Calculated properties

Co2V2O7 [P21/c]
functional: r²SCAN+U
surface oxygen vacancy formation energy: 3.41 eV